DFT results

r²SCAN gives tungsten cobalt ruthenium phosphide (WCo2RuP4) (P-6m2) a N(E_F) including spin-orbit coupling of 0.40 per eV per atom and a cohesive energy including spin-orbit coupling of 5.02 eV atom⁻¹.

r²SCAN+rVV10 gives BaAg2GeSeS3 (Cm) a hole effective mass m_h* at 6° from the (001) normal of 0.43 m_0, an effective hole mass parallel to b of 0.45 m_0 and a m_h* (6° from a) of 0.88 m_0.

r²SCAN+rVV10 gives RbGe3P3 (Pmc21) an avg. Bader vol. (Rb) of 29.5 Å^3, an avg. Bader vol. (Ge) of 21.2 Å^3 and an avg. Bader vol. (P) of 29.4 Å^3.

r²SCAN gives strontium scandium oxide (SrSc4O6) (Cmcm) a bulk modulus B of 159 GPa.

r²SCAN+U+rVV10 predicts that copper palladium fluoride (CuPd2F6) (C2/c) has an atomic volume of 13.3 Å3/atom.

r²SCAN predicts that Mg4NiRh intermetallic (P4/mmm) has a (ρλ)_max (worst transport axis) of 15.1 ×10⁻¹⁶ Ω m².

r²SCAN gives HfTiCAs (P-3m1) (remark: metallic, and in good metals electrons carry most of the heat) a B/G ratio of 1.70, a longitudinal sound velocity v_L of 5.98 km/s, a transverse sound velocity of 3.43 km/s, an average speed of sound of 3.81 km/s, a Debye temperature (Θ_D) of 465 K and a κ_ph,min of 1.2 W m⁻¹ K⁻¹.

r²SCAN gives Mg3Sn(CO3)4 (R32) a K of 100 GPa.

r²SCAN predicts that Pt5Zn4Ga (P4/mmm) has a modulus of elasticity in shear of 68.6 GPa, an E-modulus of 184 GPa, a Poisson's ratio σ of 0.34, a mass per unit volume of 15.2 g/cm³, a K of 196 GPa and a universal elastic anisotropy index of 0.45.

r²SCAN+U gives BaSrCo2O6 (P-6m2) an avg. Bader vol. (Ba) of 21.6 Å^3, an avg. Bader vol. (Sr) of 17.2 Å^3, an avg. Bader vol. (Co) of 6.5 Å^3 and an avg. Bader vol. (O) of 12.4 Å^3.

r²SCAN+rVV10 predicts that rubidium magnesium uranium sulfide (Rb3Mg2US6) (C2/m) has a ΔE_f of -1.63 eV atom⁻¹.

r²SCAN predicts that silver gold antimonide (Ag2Au3Sb) (Cmmm) has an orbital-resolved DOS at E_F for Ag 4d (eV⁻¹ per Ag atom) of 0.047, an orbital-resolved DOS at E_F for Au 5d (eV⁻¹ per Au atom) of 0.079, an orbital-resolved DOS at E_F for Sb 5s (eV⁻¹ per Sb atom) of 0.045 and an orbital-resolved DOS at E_F for Sb 5p (eV⁻¹ per Sb atom) of 0.54.

r²SCAN predicts that ScMgPd intermetallic (P-62m) has an orbital-resolved DOS at E_F for Sc 3d (eV⁻¹ per Sc atom) of 1.47 and an orbital-resolved DOS at E_F for Pd 4d (eV⁻¹ per Pd atom) of 0.13.

r²SCAN shifted to the HSE06 gap predicts that CaCuF4 (I41/a) has a n_o(589 nm) of 1.50 and a refractive index for 589 nm light polarised parallel to the c-axis of 1.46.

HSE predicts that C6H8ClN3O2 (P21/c) has a calculated bandgap of 3.36 eV.

HSE predicts that copper(I) hexafluoroarsenate (C2/m) has a calculated bandgap of 1.32 eV.